Calculated properties

- triclinic indium monotelluride (InTe) in P-1: rVV10 highest Γ-point phonon frequency of the simulation cell 172.8 cm^-1
- Sr3CaTe4 in Cmmm: hybrid DFT (HSE06) highest Γ-point phonon frequency of the simulation cell 177.1 cm^-1
- cubic RuGe in Pm-3m: DFT (r2SCAN) highest Γ-point phonon frequency of the simulation cell 247.7 cm^-1, Hill-averaged Poisson ratio 0.351, longitudinal sound speed in the polycrystalline material 5.623 km s⁻¹, polycrystalline shear wave velocity 2.696 km s⁻¹, Debye characteristic temperature from elastic data 377.5 K
- CdI2-type hafnium diselenide: r²SCAN+D3(BJ) highest Γ-point phonon frequency of the simulation cell 221.6 cm^-1
- zircon scandium vanadate: DFT (r2SCAN) highest Γ-point phonon frequency of the simulation cell 938.2 cm^-1
- monoclinic Li2Ge2AsP in Pm: DFT-PBEsol highest Γ-point phonon frequency of the simulation cell 352.5 cm^-1
- rhombohedral KCuAgBiCl6 in R3: DFT (r2SCAN) highest Γ-point phonon frequency of the simulation cell 265.2 cm^-1
- Cd2SbI in I-42d: hybrid DFT (HSE06) highest Γ-point phonon frequency of the simulation cell 197.1 cm^-1
- tetragonal tungsten trioxide in P4/nmm, under biaxial strain of -3.6% in the (100) plane: PET-OMAD-S (machine-learned potential) (remark: doubtful: the cell's symmetry or starting geometry may have kept it from a lower structure) highest Γ-point phonon frequency of the simulation cell 1043 cm^-1, strain energy per atom 38.20 meV per atom, average in-plane stress (tensile positive) -7.706 GPa
- CrTiAs2 in P-3m1: SevenNet-0 (machine-learned potential) highest Γ-point phonon frequency of the simulation cell 257.8 cm^-1
- orthorhombic CsK2LiCl4 in Cmmm: r²SCAN+D3(BJ) highest Γ-point phonon frequency of the simulation cell 218.3 cm^-1
- tetragonal SrMgO2 in I41/amd: SG4 highest Γ-point phonon frequency of the simulation cell 478.1 cm^-1
- hexagonal BaMg7O8 in P-6m2: rigid-ion Morse (force field) highest Γ-point phonon frequency of the simulation cell 783.6 cm^-1
- trigonal NiAuSn2 in P-3m1: PET-OMat-S (machine-learned potential) highest Γ-point phonon frequency of the simulation cell 223.0 cm^-1, ΔE_mix vs. P63/mmc AuSn and P63/mmc NiSn -2.748 meV per atom
- orthorhombic CsRb3Br3I in Amm2: DFT (r2SCAN) highest Γ-point phonon frequency of the simulation cell 94.23 cm^-1, ΔE_mix vs. Cmmm Rb4Br3I and Cmmm Cs4Br3I 6.449 meV per atom
- SrSn4Se3S2 in Immm: DFT (r2SCAN) highest Γ-point phonon frequency of the simulation cell 224.6 cm^-1